First-principles data

Ag1 P1 Sr1 [P6<sub>3</sub>/mmc] was studied in r2SCAN shifted to the HSE06 gap, where its n(E ⊥ c) at 589 nm equals 3.94 and its index of refraction along c at a wavelength of 589 nm equals 3.38.

Within r2SCAN+rVV10, BaSe2 [C2/m] is found to have an electron density-of-states effective mass of 1.5 mₑ, an effective conduction band density of states (300 K) of 4.6e+19 per cm³, an energy separation between the two lowest conduction bands of 0.98 eV, an effective mass of holes of 0.31 mₑ, a hole DOS effective mass of 0.96 mₑ and an effective density of states in the valence band at 300 K of 2.4e+19 per cm³.